DFT results

Formula & Space group & Method & Result \\
\hline
CaSrSi(001) surface & No. 62 & r2SCAN & surface formation energy 0.70 J/m2 \\
Hf2SeS5 & No. 6 & r2SCAN+rVV10 & calculated electronic band gap 1.16 eV \\